First-principles data

- orthorhombic Ba2Au3Ge (space group Pmm2, orthorhombic), neutral gold vacancy (VAu) (next to 1 Au and 2 Ge), relative to the pure elements, supercell of 24 atoms: r2SCAN defect formation energy 1.24 eV
- tetragonal Sr2AuAg3Al4 (space group P-4m2, tetragonal), neutral helium at an interstitial site (He_i), relative to the pure elements, supercell of 30 atoms: r2SCAN+SOC (remark: doubtful: it includes the strain energy of another functional's geometry) defect formation energy 1.44 eV
- Mg2Zn6S7Se (space group Cm), neutral Mg vacancy (site 1 of 2), 32-atom cell, from the pure elements: MACE-MPA-0+D3(BJ) (machine-learned potential) defect formation energy 5.13 eV
- triclinic Ga4Al4AsSb7 (space group P1, triclinic), neutral arsenic-on-gallium antisite (AsGa) (site 1 of 4), relative to the pure elements, supercell of 32 atoms: PBEsol defect formation energy 1.38 eV
- orthorhombic NiAu4Cu3 (space group Pmmm, orthorhombic), neutral copper-on-nickel antisite (CuNi), relative to the pure elements, supercell of 32 atoms: PBEsol defect formation energy -0.29 eV
- BaAuGa (space group P213), neutral Ga vacancy, 24-atom cell, from the pure elements: optB88-vdW (remark: doubtful: it includes the strain energy of another functional's geometry) defect formation energy 1.43 eV
- rhombohedral ScW2Fe9 (space group R-3m, rhombohedral), neutral tungsten vacancy (VW), relative to the pure elements, supercell of 36 atoms: r2SCAN (remark: doubtful) defect formation energy 3.06 eV
- rhombohedral ScZrP2 (space group R-3m, rhombohedral), neutral nitrogen at an interstitial site (N_i), relative to the pure elements, supercell of 52 atoms: HSE06 (remark: doubtful: it includes the strain energy of another functional's geometry) defect formation energy 1.23 eV
- monoclinic In3GaS4Te2 (space group Cm, monoclinic), neutral tellurium-on-sulfur antisite (TeS) (site 2 of 4), relative to the pure elements, supercell of 30 atoms: AM05 (remark: doubtful: it includes the strain energy of another functional's geometry) defect formation energy 0.49 eV
- orthorhombic Ag2HgGeS2Te2 (space group Fmm2, orthorhombic), neutral mercury vacancy (VHg), relative to the pure elements, supercell of 32 atoms: PET-OMAD-S (machine-learned potential) defect formation energy 0.68 eV
- Ca6AuAg (space group I4/mmm), neutral H interstitial, 32-atom cell, from the pure elements: r2SCAN+SOC (remark: doubtful: it includes the strain energy of another functional's geometry) defect formation energy -0.77 eV
- hexagonal LaIr6Sn4 (space group P-6m2, hexagonal), neutral tin vacancy (VSn) (6-fold site), relative to the pure elements, supercell of 33 atoms: PBEsol defect formation energy 3.39 eV
- tetragonal MgZnO2 (space group P-421m, tetragonal), neutral magnesium-on-zinc antisite (MgZn) (site 1 of 2), relative to the pure elements, supercell of 32 atoms: PBEsol+D3(BJ) (remark: doubtful: it includes the strain energy of another functional's geometry) defect formation energy -2.43 eV
- monoclinic Hf4TiCrC4 (space group C2/m, monoclinic), neutral nitrogen at an interstitial site (N_i), relative to the pure elements, supercell of 30 atoms: r2SCAN+SOC (remark: doubtful: it includes the strain energy of another functional's geometry) defect formation energy -3.39 eV
- tetragonal K2VFCl4 (space group P4/mmm, tetragonal), neutral potassium vacancy (Vac_K), relative to the pure elements, supercell of 32 atoms: vdW-DF-cx (remark: doubtful: it includes the strain energy of another functional's geometry) defect formation energy 4.08 eV
- trigonal Ta3V8Au (space group P3m1, trigonal), neutral tantalum vacancy (Vac_Ta) (next to 4 Ta and 12 V), relative to the pure elements, supercell of 36 atoms: PBEsol defect formation energy 5.82 eV